Computed values

Within RPBE, the nitrogen dangling bond with two Si back-bond neighbors near the interface between nitrided SiO2 and Si(110) (0.3 Å into the amorphous SiO2 from interface 2, total charge 0, reaction: N-H + H′2 → N-H′ + HH′) (remark: one path at one site in one model; the same calculation in HSE06 missed its lab check) is found to have an E(initial) w.r.t. isolated passivated site (q = 0) + gas-phase H2 of 0.63 eV, an energy of the transition state with respect to a lone neutral passivated site and a free H2 molecule of 3.84 eV and a product-state energy referenced to the isolated neutral passivated defect and gaseous H2 of 0.63 eV.
Within r2SCAN, dangling bond on a silicon atom with two Si and one O nearest neighbors, in the vicinity of the HfSiO4/Si(001) interface (0.7 Å into the Si from interface 1, the upper (001) face of Si against HfSiO4, total charge 0, reaction: Si-H + H′2 → Si-H′ + HH′) (remark: one path at one site in one model; the same calculation in HSE06 missed its lab check) is found to have an E(initial) w.r.t. isolated passivated site (q = 0) + gas-phase H2 of 0.21 eV and an energy of the transition state with respect to a lone neutral passivated site and a free H2 molecule of 2.33 eV.